Simulation summary

Formula  Space group  System  Theory  Remark  Electron affinity [eV]
Al₂SiO₅ (010)  Pnnm  terminated by AlO₂ (out of AlO₄) over a half-occupied layer of Si, 2 O (out of AlO₄) and O, from the bulk band edges  DFT-HSE06  -  1.39
YZnPO (101̄4)  R3̄m  terminated by ZnO over P, from the bulk band edges  DFT-r2SCAN  -  2.69
orthorhombic LiVO(PO₄)  -  (101) face, terminated by O over a half-occupied layer of Li and VO₂, from the bulk band edges  DFT-HSE06  -  3.69
Na₄CoO₄ (110)  P1̄  terminated by Na over O, from the bulk band edges  r²SCAN+U  -  2.26
C₁₆H₂₀CoN₁₄S₂ (010)  P1̄  terminated by H (out of 3 H) over 2 H (out of H₂N₂), C (out of CH), C, H (out of CH), 2 N (out of H₂N₂), 2 H (out of 3 H) and CHN, from the bulk band edges  DFT-HSE06  -  1.20
SrV(AsO₄)₂ (111̄)  C2/m  terminated by O over As, O and O, from the bulk band edges  DFT-HSE06  -  5.34
NaCdSb (100)  Pnma  terminated by Na over Cd, from the bulk band edges  r²SCAN+rVV10  -  2.73
BaAg4Te3  P4/mmm  (100) surface, ending in half a plane of Ag2Te2 over BaAg2Te, from the bulk band edges  DFT-HSE06  -  4.45
Cs₂CeCl₆ (0001)  P3̄m1  terminated by Cs over 3 Cl, from the bulk band edges  DFT-HSE06  -  4.57
InVF4  C2/c  (111) surface, ending in F over F, F, F and In2V2, from the bulk band edges  r²SCAN+U  -  4.50
tetragonal In₂S₃ (110)  -  terminated by a half-occupied layer of In over In₃S₆, from the bulk band edges  DFT-r2SCAN  -  5.06
UO₂(IO₃)₂ (010)  P2₁/c  terminated by O over I, from the bulk band edges  DFT-r2SCAN  -  5.44
H-type La₂Si₂O₇ (010)  -  terminated by a half-occupied layer of O over O, from the bulk band edges  DFT-HSE06  -  1.49
ordered CuIn₀.₅Ga₀.₅Te₂ (110)  I4̄  terminated by Te over CuGa, from the bulk band edges  DFT-HSE06  -  3.95
CaCu2F9  P321  (01-11) surface, ending in half a plane of F over F and F, from the bulk band edges  DFT-HSE06  The work function lies outside the usual range, so it may be wrong; The electron affinity lies outside the usual range, so it may be wrong  8.89
C₄H₅LiO₂ (100)  C2/c  terminated by H over HC, from the bulk band edges  r²SCAN+rVV10  -  1.61
La₃InTe₆ (111)  Cmc2₁  terminated by Te over In, from the bulk band edges  r²SCAN+rVV10  -  3.94
Ni(BF₄)F (010)  C2/c  terminated by 2 F over B, from the bulk band edges  DFT-HSE06  -  3.94
Rb₂PtAs₂ (110)  Cmcm  terminated by Rb over As and Rb, from the bulk band edges  r²SCAN+rVV10  The ionisation energy lies outside the usual range, so it may be wrong  0.99
AgO (111)  P2₁/c  terminated by O over 2 Ag, from the bulk band edges  DFT-HSE06  -  5.91
trigonal Cr₂S₃ (21̄1̄4)  -  terminated by 3 S over 4 Cr, from the bulk band edges  DFT-r2SCAN  -  5.11
ordered Hf₀.₅Zr₀.₅O₂ (101)  P4̄m2  terminated by O over O and HfZr, from the bulk band edges  DFT-HSE06  -  2.25
La₃ZnAlS₇ (0001)  P6₃  terminated by S (out of 4 S) over 3 La, from the bulk band edges  DFT-HSE06  -  2.28
LaCuMgFeO6  Pc  (010) surface, ending in 2 O over MgO, from the bulk band edges  DFT-r2SCAN  -  5.92